Computed values

compound	system	theory	remark	shortest bond from adsorbate Zr to surface Pt [angstrom]	shortest bond from adsorbate Cl to surface Pt [angstrom]	shortest bond from adsorbate Zr to surface O [angstrom]	largest change in Zr-Cl bond length on adsorption [angstrom]
ZrCl4 adsorbed on Pt(111), with a quarter layer of O in fcc hollows (2×2)	coverage 0.94 per nm², intact	r2SCAN+rVV10	a bond of the surface opens	3.23	2.42	1.86	0.251